Calculated properties

With MACE-MPA-0 (machine-learned potential), we obtain for a neutral Co vacancy in CoNi4 in R-3m (35-atom cell, Co-rich) a formation energy of 1.60 eV. With DFT-r2SCAN, we obtain for a neutral Ti vacancy (next to 1 Al, 8 Ru and 5 Ti) in Ti2Ru3Ni2Al3 in P4mm (40-atom cell, from the pure elements) a formation energy of 4.45 eV.